DFT results

Mo at the Σ13 (31-40) symmetric tilt grain boundary about [0001] in hcp Ru, solute coverage of one atom per 0.83 nm² by RPBE (remark: only its sign in r2SCAN was checked against measurements; the host has moments that may be an artifact) => free-surface minus interface segregation energy per solute atom (Rice-Wang, negative = embrittling), with the solute at its as-cleaved surface site 0.30 eV
ZrO2:Al,Si (P21/c monoclinic), Al on 6.25% and Si on 3.12% of cation sites, compensating vacancies on 1.56% of O sites, fully relaxed, single Zr29Al2SiO63 SQS by r2SCAN+rVV10 (remark: the monoclinic phase is strongly distorted) => Al effective coordination number 5.2, average length of bonds to Al 1.929 Å, Zr effective coordination number 6.3, average length of bonds to Zr 2.124 Å, Si effective coordination number 4.0, average length of bonds to Si 1.658 Å
CH3N(CH)CH2 on δ-Ni2Si(100), Ni-terminated, in the b < a < c axis setting by rev-vdW-DF2 => q_Bader(ads) -0.16 e, ΔWF on adsorption, 1.05 nm² per adsorbate -0.89 eV, harmonic ν_max of the adsorbate 3058 1/cm
cubic GaAs, vacant gallium site, charge -2, spin 1/2, about C3v symmetry, nucleus: Ga with 4 As at 2.45 to 2.48 Å, 2.45 Å from the atom with the most spin, mean of 3 alike by hybrid DFT (HSE06) (remark: sensitive to the k-mesh; the isotropic part lacks core polarization) => A_iso(⁶⁹Ga) -39.3 MHz, ⁶⁹Ga anisotropic hyperfine parameter b (A∥ = a + 2b) 4.65 MHz
gas-phase formation of BBr2SiH3 and SiH3Br from BBr3 and Si2H6 by silylation by PBE0-D3(BJ)//ωB97X-D3(BJ) (remark: not checked against measurements) => ΔH‡ (298 K, singlet path, vs. separated reactants) 117.9 kJ mol⁻¹
gaseous ZrCl2Br⁻, singlet, anion of: bromodichlorozirconium by ωB97X-D3(BJ) (remark: a ground state's spin is unsure) => center-to-ligand Zr-Cl separation 2.400 Å, internuclear separation R(Zr–Br) 2.560 Å, minimum bond angle θ(Br–Zr–Cl) 118 deg, maximum bond angle θ(Br-Zr-Cl) 119 deg, Cl–Zr–Cl valence angle 123 deg
monoclinic P21/c Hf0.75Zr0.25O2 with 12.5% cation-site La doping and 3.12% of O sites vacant for charge compensation, fully relaxed, single Hf21Zr7La4O62 SQS by hybrid DFT (HSE06) (remark: not checked against measurements) => calculated bandgap (counting any defect levels) 5.24 eV
Pca2₁ HfO2, (001) film, -2% biaxial strain, single domain, axis 1 = long axis, axis 3 ∥ P (fluorite reference) by DFT (LDA) (remark: not checked against measurements) => stiffness coefficient C44 100 GPa, stiffness coefficient C55 113 GPa, stiffness coefficient C66 162 GPa
gaseous Al(hfac)Cl2, 10 Pa in 100 Pa of N2, hfac: hexafluoroacetylacetonate by unimolecular rate theory on CCSD(T)//PBE0-D3(BJ) (remark: the same calculation in ωB97M-V missed its lab check on main-group rates; faster routes may be missing) => log10 of the upper limit to the total single-step unimolecular decomposition rate in s⁻¹ at 100 °C -34.9, log10 of the upper limit to the total single-step unimolecular decomposition rate in s⁻¹ at 200 °C -23.2, log10 of the upper limit to the total single-step unimolecular decomposition rate in s⁻¹ at 300 °C -15.6, log10 of the upper limit to the total single-step unimolecular decomposition rate in s⁻¹ at 400 °C -10.2, temperature for an upper-limit total one-step unimolecular decomposition rate of 0.01 s⁻¹ 650 °C
antiferrodistortive SrTiO3, substitutional magnesium on the titanium site, charge -1, spin 1/2, about C1 symmetry, nucleus: Ti with 6 O at 1.87 to 2.08 Å, 1.95 Å from the atom with the most spin by hybrid DFT (HSE06) (remark: this charge is never the stable one; some of the distortion may be the host's own) => atomic p spin population ρp (PAW sphere) -0.004 electrons, Nd↑ − Nd↓ in the atom's PAW sphere -0.038 electrons
gaseous Te(SiMe3)⁺, triplet, cation of: (trimethylsilyl)tellurium by ωB97X-D3(BJ) => internuclear separation R(Te–Si) 2.609 Å
RhSi [P213], free-standing 0.75 nm diameter [111] nanowire, 28 atoms per repeat, as Rh14Si14 by RPBE on rescaled r2SCAN geometries (remark: this method missed its lab check on elements' work functions; partly reconstructed from the ideal cut; counted from a Fermi level inside its gap) => WF 4.55 eV